DFT results

Ca3Au4Ga4 (Immm), (011) surface; DFT (r2SCAN) (remark: on (011), O next to Ca, H to Au and Ca); barrier to splitting adsorbed H2O in r2SCAN 0.48 eV; transition-state energy for splitting H2O in r2SCAN -0.504 eV
Co1 Ga1 Hf1 (11-21) (No. 189); DFT (r2SCAN) (remark: on the CoGa side of (11−21), O next to Hf, H to Co and Hf); barrier to splitting adsorbed H2O in r2SCAN 0.47 eV; energy of H2O's fragments side by side in r2SCAN -2.44 eV; transition-state energy for splitting H2O in r2SCAN -0.656 eV
BaInBi (Pnma), (101) surface; DFT (r2SCAN) (remark: on (101), O next to Ba, H to Ba and In); barrier to splitting adsorbed H2O in r2SCAN 0.35 eV; transition-state energy for splitting H2O in r2SCAN -0.408 eV
Ir2 Mo1 (010) (No. 62); DFT (r2SCAN) (remark: on (010), O next to Mo, H to Ir and Mo); barrier to splitting adsorbed H2O in r2SCAN 0.58 eV; transition-state energy for splitting H2O in r2SCAN -0.33 eV
In5 Te1 (20-1) (No. 8); DFT (r2SCAN) (remark: on the In side of (20−1), next to In); barrier to splitting adsorbed H2O in r2SCAN 1.19 eV; barrier to splitting gaseous H2O in r2SCAN 0.96 eV; energy of H2O's fragments side by side in r2SCAN 0.52 eV; transition-state energy for splitting H2O in r2SCAN 0.964 eV
LaNi4In6 (I-42m), (110) surface; DFT (r2SCAN) (remark: on the LaNi2In2 side of (110), O next to La, H to La and Ni); barrier to splitting adsorbed H2O in r2SCAN 0.44 eV; transition-state energy for splitting H2O in r2SCAN -0.506 eV; energy of H2O's fragments side by side in r2SCAN -1.81 eV
Nb3 Si2 (211) (No. 127); DFT (r2SCAN) (remark: on (211), next to Nb); barrier to splitting adsorbed H2O in r2SCAN 0.43 eV; energy of H2O's fragments side by side in r2SCAN -2.95 eV; transition-state energy for splitting H2O in r2SCAN -0.752 eV
Ge1 Si1 Zr3 (001) (No. 65); DFT (r2SCAN) (remark: on the Zr side of (001), next to Zr); barrier to splitting adsorbed H2O in r2SCAN 0.03 eV; transition-state energy for splitting H2O in r2SCAN -0.939 eV; energy of H2O's fragments side by side in r2SCAN -3.55 eV
Ga1 Nb6 Ta1 (100) (No. 200); DFT (r2SCAN) (remark: on the Nb2Ga side of (100), next to Nb); barrier to splitting adsorbed H2O in r2SCAN 0.30 eV; energy of H2O's fragments side by side in r2SCAN -2.67 eV; transition-state energy for splitting H2O in r2SCAN -0.626 eV
La1 Ni4 Pt1 (110) (No. 216); DFT (r2SCAN) (remark: on (110), O next to La and Ni, H to La and Pt); barrier to splitting adsorbed H2O in r2SCAN 0.05 eV; transition-state energy for splitting H2O in r2SCAN -0.752 eV
Pd5Si2 (C2/c), (111) surface; DFT (r2SCAN) (remark: on (111), O next to Si, H to Pd); barrier to splitting adsorbed H2O in r2SCAN 0.98 eV; barrier to splitting gaseous H2O in r2SCAN 0.44 eV; energy of H2O's fragments side by side in r2SCAN -0.79 eV; transition-state energy for splitting H2O in r2SCAN 0.444 eV
Co4 Pt5 (301) (No. 139); DFT (r2SCAN) (remark: on (301), O next to Co, H to Pt); barrier to splitting adsorbed H2O in r2SCAN 0.61 eV; energy of H2O's fragments side by side in r2SCAN -1.17 eV; transition-state energy for splitting H2O in r2SCAN 0 eV
ZrMoN (P4/nmm), (001) surface; DFT (r2SCAN) (remark: on (001), O next to Zr, H to N and Zr); barrier to splitting adsorbed H2O in r2SCAN 0.34 eV; transition-state energy for splitting H2O in r2SCAN -0.31 eV
Hf6 N1 (11-22) (No. 163); DFT (r2SCAN) (remark: on (11−22), nearest to Hf); barrier to splitting adsorbed H2O in r2SCAN 0.13 eV; transition-state energy for splitting H2O in r2SCAN -0.877 eV
In2 N1 Ti2 (0001) (No. 166); DFT (r2SCAN) (remark: on (0001), next to In); barrier to splitting adsorbed H2O in r2SCAN 1.00 eV; barrier to splitting gaseous H2O in r2SCAN 0.76 eV; energy of H2O's fragments side by side in r2SCAN 0.02 eV; transition-state energy for splitting H2O in r2SCAN 0.759 eV
Ta3GaC (Cmcm), (010) surface; DFT (r2SCAN) (remark: on (010), next to Ta); barrier to splitting adsorbed H2O in r2SCAN 0.19 eV; energy of H2O's fragments side by side in r2SCAN -2.27 eV